First-principles data

Calculations on the reaction Ir(EtCp)(chd)* → Ir(chd)* + (EtCp)* on Ir(211) (chd: 1,3-cyclohexadiene) with harmonic transition-state theory on optB88-vdW//rev-vdW-DF2 (remark: the same calculation in rev-vdW-DF2 missed its lab check on barriers) yield a log10 of the rate constant of the forward reaction in s⁻¹ at 200 °C of 12.0, a log10 of the rate constant of the forward reaction in s⁻¹ at 300 °C of 12.1, a log10 of the rate constant of the forward reaction in s⁻¹ at 400 °C of 12.3, a log₁₀(k_−1/s⁻¹), reverse step, per site with θ = 1 for each reacting adsorbate, T = 300 °C of -0.2 and a log10 of the probability of reaction per surface impingement from the gas at 300 °C of 0.0.
With harmonic transition-state theory on RPBE//rev-vdW-DF2, we obtain for the reaction H2O* → OH* + H* on Mo(110) precovered with 8.0 O per nm² (1.12 nm² cell) (remark: the barrier may be too high, as the path starts above the reactants' lowest state) a log10 of the rate constant of the forward reaction in s⁻¹ at 200 °C of 5.2, a log10 of the rate constant of the forward reaction in s⁻¹ at 300 °C of 6.6, a log10 of the rate constant of the forward reaction in s⁻¹ at 400 °C of 7.5 and a log₁₀(k_−1/s⁻¹), reverse step, per site with θ = 1 for each reacting adsorbate, T = 300 °C of 0.5.
Calculations on the reaction CHC* → C2* + H* on Cu(111) with harmonic transition-state theory on rev-vdW-DF2 (remark: this method missed its lab check on barriers) yield a log10 of the rate constant of the forward reaction in s⁻¹ at 200 °C of -1.1, a log10 of the rate constant of the forward reaction in s⁻¹ at 300 °C of 1.4, a log10 of the rate constant of the forward reaction in s⁻¹ at 400 °C of 3.1 and a log₁₀(k_−1/s⁻¹), reverse step, per site with θ = 1 for each reacting adsorbate, T = 300 °C of 5.9.
Calculations on cyclo[CH₂CH₂CH₂CHCHCH]* → chd* + H* on Ni(111) (chd: 1,3-cyclohexadiene) with harmonic transition-state theory on optB88-vdW//rev-vdW-DF2 (remark: the same calculation in rev-vdW-DF2 missed its lab check on barriers) yield a log10 of the rate constant of the forward reaction in s⁻¹ at 200 °C of 7.4, a log10 of the rate constant of the forward reaction in s⁻¹ at 300 °C of 8.4, a log10 of the rate constant of the forward reaction in s⁻¹ at 400 °C of 9.1 and a log₁₀(k_−1/s⁻¹), reverse step, per site with θ = 1 for each reacting adsorbate, T = 300 °C of 7.0.
Calculations on COOH* → CO* + OH* on Rh(111) with harmonic transition-state theory on rev-vdW-DF2 (remark: this method missed its lab check on barriers) yield a log10 of the rate constant of the forward reaction in s⁻¹ at 200 °C of 8.4, a log10 of the rate constant of the forward reaction in s⁻¹ at 300 °C of 9.3, a log10 of the rate constant of the forward reaction in s⁻¹ at 400 °C of 10.0 and a log₁₀(k_−1/s⁻¹), reverse step, per site with θ = 1 for each reacting adsorbate, T = 300 °C of 3.7.
Calculations on the reaction SiH3CH2CHCH2* → SiH2CH2CHCH2* + H* on Si-terminated MnP-type RhSi(011) (axes b < a < c) with harmonic transition-state theory on RPBE//rev-vdW-DF2 (remark: it probably has a faster way to split; the saddle is mainly another motion than the bond's breaking) yield a log10 of the rate constant of the forward reaction in s⁻¹ at 200 °C of 8.8, a log10 of the rate constant of the forward reaction in s⁻¹ at 300 °C of 9.5, a log10 of the rate constant of the forward reaction in s⁻¹ at 400 °C of 9.9, a log₁₀(k_−1/s⁻¹), reverse step, per site with θ = 1 for each reacting adsorbate, T = 300 °C of 3.9 and a log10 of the probability of reaction per surface impingement from the gas at 300 °C of -8.5.
Calculations on the elementary step CH₃OH* → CH₂OH* + H* on EtCp-covered Ru(0001) (1.3 EtCp nm⁻²) (1.59 nm² surface supercell) with harmonic transition-state theory on RPBE//rev-vdW-DF2 yield a log10 of the rate constant of the forward reaction in s⁻¹ at 200 °C of 2.2, a log10 of the rate constant of the forward reaction in s⁻¹ at 300 °C of 3.9, a log10 of the rate constant of the forward reaction in s⁻¹ at 400 °C of 5.1 and a log₁₀(k_−1/s⁻¹), reverse step, per site with θ = 1 for each reacting adsorbate, T = 300 °C of 7.7.
With harmonic transition-state theory on optB88-vdW//rev-vdW-DF2, we obtain for the reaction MoO2NBr* → MoO2N* + Br* on Mo/N-terminated β-Mo2N(001) (remark: the same calculation in rev-vdW-DF2 missed its lab check on barriers) a log10 of the rate constant of the forward reaction in s⁻¹ at 200 °C of 12.4, a log10 of the rate constant of the forward reaction in s⁻¹ at 300 °C of 12.4, a log10 of the rate constant of the forward reaction in s⁻¹ at 400 °C of 12.4 and a log₁₀(k_−1/s⁻¹), reverse step, per site with θ = 1 for each reacting adsorbate, T = 300 °C of 8.7.
Calculations on surface decomposition of CH₃CH₂CH₂CH* to CH₃CH₂CH₂C* + H* on the Si termination of Mo₃Si(110) with harmonic transition-state theory on r2SCAN+rVV10//rev-vdW-DF2 (remark: the same calculation in rev-vdW-DF2 missed its lab check on barriers) yield a log10 of the rate constant of the forward reaction in s⁻¹ at 200 °C of 9.5, a log10 of the rate constant of the forward reaction in s⁻¹ at 300 °C of 10.1, a log10 of the rate constant of the forward reaction in s⁻¹ at 400 °C of 10.6 and a log₁₀(k_−1/s⁻¹), reverse step, per site with θ = 1 for each reacting adsorbate, T = 300 °C of 11.2.
With harmonic transition-state theory on optB88-vdW//rev-vdW-DF2, we obtain for the reaction CCCC* → 2 C2* on Al-terminated θ-CuAl2(001) (remark: the same calculation in rev-vdW-DF2 missed its lab check on barriers; the surface itself rearranges) a log10 of the rate constant of the forward reaction in s⁻¹ at 200 °C of 2.2, a log10 of the rate constant of the forward reaction in s⁻¹ at 300 °C of 4.1, a log10 of the rate constant of the forward reaction in s⁻¹ at 400 °C of 5.5 and a log₁₀(k_−1/s⁻¹), reverse step, per site with θ = 1 for each reacting adsorbate, T = 300 °C of 3.6.
With harmonic transition-state theory on optB88-vdW//rev-vdW-DF2, we obtain for the Ti(CH₃)Cl₃* + AlI₂* ⟶ Ti(CH₃)Cl₂* + AlClI₂* step at the Al-terminated γ-TiAl (110) slab (remark: the same calculation in rev-vdW-DF2 missed its lab check on barriers) a log10(kf/s⁻¹) at 200 °C, per site at unit coverages of 8.5, a log10(kf/s⁻¹) at 300 °C, per site at unit coverages of 9.3, a log10(kf/s⁻¹) at 400 °C, per site at unit coverages of 9.9 and a log₁₀(k_−1/s⁻¹), reverse step, per site with θ = 1 for each reacting adsorbate, T = 300 °C of 12.1.
Calculations on the reaction MoOCl4* + H* → MoOCl3* + HCl* on Si-terminated hexagonal MoSi2(10-11) with harmonic transition-state theory on optB88-vdW//rev-vdW-DF2 (remark: the same calculation in rev-vdW-DF2 missed its lab check on barriers; only an estimate, as no saddle converged) yield a log10(kf/s⁻¹) at 200 °C, per site at unit coverages of -6.4, a log10(kf/s⁻¹) at 300 °C, per site at unit coverages of -2.9, a log10(kf/s⁻¹) at 400 °C, per site at unit coverages of -0.4 and a log₁₀(k_−1/s⁻¹), reverse step, per site with θ = 1 for each reacting adsorbate, T = 300 °C of 0.5.
With harmonic transition-state theory on rev-vdW-DF2, we obtain for the formation of SiH₂* and iPr-amd* from SiH₂N(C(CH₃)(NCH(CH₃)₂))(CH(CH₃)₂)* on the CoSi(100) surface terminated by Co and Si atoms (iPr-amd: N,N'-diisopropylacetamidinate) (remark: this method missed its lab check on barriers) a log10 of the rate constant of the forward reaction in s⁻¹ at 200 °C of 10.5, a log10 of the rate constant of the forward reaction in s⁻¹ at 300 °C of 10.7, a log10 of the rate constant of the forward reaction in s⁻¹ at 400 °C of 10.9 and a log₁₀(k_−1/s⁻¹), reverse step, per site with θ = 1 for each reacting adsorbate, T = 300 °C of 7.7.
Calculations on scission of OSiO* into SiO* and O* on the (100) face of the δ phase of Ni₂Si terminated by Ni (axes b < a < c) with harmonic transition-state theory on RPBE//rev-vdW-DF2 yield a log10 of the rate constant of the forward reaction in s⁻¹ at 200 °C of 4.8, a log10 of the rate constant of the forward reaction in s⁻¹ at 300 °C of 6.2, a log10 of the rate constant of the forward reaction in s⁻¹ at 400 °C of 7.2 and a log₁₀(k_−1/s⁻¹), reverse step, per site with θ = 1 for each reacting adsorbate, T = 300 °C of 9.9.
With harmonic transition-state theory on r2SCAN+rVV10//rev-vdW-DF2, we obtain for the reaction H2* → 2 H* on Ni/Si-terminated NiSi(111) precovered with 5.2 H per nm² (1.16 nm² cell) (remark: the same calculation in rev-vdW-DF2 missed its lab check on clean surfaces' barriers; the layer rearranges into a higher form than its reference, and a lower one may exist; the search may have missed a lower arrangement of the layer) a log10 of the rate constant of the forward reaction in s⁻¹ at 200 °C of 8.1, a log10 of the rate constant of the forward reaction in s⁻¹ at 300 °C of 9.1, a log10 of the rate constant of the forward reaction in s⁻¹ at 400 °C of 9.7, a log₁₀(k_−1/s⁻¹), reverse step, per site with θ = 1 for each reacting adsorbate, T = 300 °C of 9.7 and a log10 of the unblocked reaction probability per gas-surface encounter at 300 °C (no blocking by the layer) of -4.7.
Calculations on the reaction Ru(dmbd)(CO)* → Ru(CO)* + dmbd* on Al-terminated RuAl(100) (dmbd: 2,3-dimethylbutadiene) with harmonic transition-state theory on r2SCAN+rVV10//rev-vdW-DF2 (remark: the same calculation in rev-vdW-DF2 missed its lab check on barriers; a much lower path may exist; only an estimate, as no saddle converged) yield a log10 of the rate constant of the forward reaction in s⁻¹ at 200 °C of -5.8, a log10 of the rate constant of the forward reaction in s⁻¹ at 300 °C of -2.4, a log10 of the rate constant of the forward reaction in s⁻¹ at 400 °C of 0.0 and a log₁₀(k_−1/s⁻¹), reverse step, per site with θ = 1 for each reacting adsorbate, T = 300 °C of 8.4.
With harmonic transition-state theory on RPBE//rev-vdW-DF2, we obtain for the step WOF₄* + H* → WOF₃* + HF* on the Si-terminated (112) facet of the tetragonal phase of WSi₂ a log10(kf/s⁻¹) at 200 °C, per site at unit coverages of -5.2, a log10(kf/s⁻¹) at 300 °C, per site at unit coverages of -2.0, a log10(kf/s⁻¹) at 400 °C, per site at unit coverages of 0.2 and a log₁₀(k_−1/s⁻¹), reverse step, per site with θ = 1 for each reacting adsorbate, T = 300 °C of -0.8.
With harmonic transition-state theory on rev-vdW-DF2, we obtain for CH₃CH₂CH₂* ⟶ CH₃CHCH₂* + H* at the Si-terminated (011) facet of IrSi (lattice constants b < a < c) (remark: this method missed its lab check on barriers) a log10 of the rate constant of the forward reaction in s⁻¹ at 200 °C of 3.3, a log10 of the rate constant of the forward reaction in s⁻¹ at 300 °C of 5.0, a log10 of the rate constant of the forward reaction in s⁻¹ at 400 °C of 6.2 and a log₁₀(k_−1/s⁻¹), reverse step, per site with θ = 1 for each reacting adsorbate, T = 300 °C of 8.2.
With harmonic transition-state theory on r2SCAN+rVV10//rev-vdW-DF2, we obtain for the reaction Si₃H₈* + I* → SiH₃SiH₂SiH₂* + HI* on Si-terminated NbSi₂(101̄2) (remark: the same calculation in rev-vdW-DF2 missed its lab check on barriers; no saddle was found on the path) a log10(kf/s⁻¹) at 200 °C, per site at unit coverages of -2.1, a log10(kf/s⁻¹) at 300 °C, per site at unit coverages of 1.0, a log10(kf/s⁻¹) at 400 °C, per site at unit coverages of 3.1 and a log₁₀(k_−1/s⁻¹), reverse step, per site with θ = 1 for each reacting adsorbate, T = 300 °C of 9.9.
Calculations on surface decomposition of AlBrI₂* to AlBrI* + I* on the Al termination of Al₃Ti(110) with harmonic transition-state theory on optB88-vdW//rev-vdW-DF2 (remark: the same calculation in rev-vdW-DF2 missed its lab check on barriers) yield a log10 of the rate constant of the forward reaction in s⁻¹ at 200 °C of 12.1, a log10 of the rate constant of the forward reaction in s⁻¹ at 300 °C of 12.1, a log10 of the rate constant of the forward reaction in s⁻¹ at 400 °C of 12.2, a log₁₀(k_−1/s⁻¹), reverse step, per site with θ = 1 for each reacting adsorbate, T = 300 °C of 11.8 and a log10 of the probability of reaction per surface impingement from the gas at 300 °C of 0.0.
With harmonic transition-state theory on optB88-vdW//rev-vdW-DF2, we obtain for COOH dissociation into CO and OH on the Si-terminated (011) surface of PtSi (lattice axes b < a < c) (remark: the same calculation in rev-vdW-DF2 missed its lab check on barriers) a log10 of the rate constant of the forward reaction in s⁻¹ at 200 °C of 6.0, a log10 of the rate constant of the forward reaction in s⁻¹ at 300 °C of 7.1, a log10 of the rate constant of the forward reaction in s⁻¹ at 400 °C of 7.9 and a log₁₀(k_−1/s⁻¹), reverse step, per site with θ = 1 for each reacting adsorbate, T = 300 °C of -1.2.